Simulation summary

crystal & space group & method & enthalpy of formation [eV/atom] \\
\hline
Ba6NiAu & P-31c & DFT (PBEsol) & -0.18 \\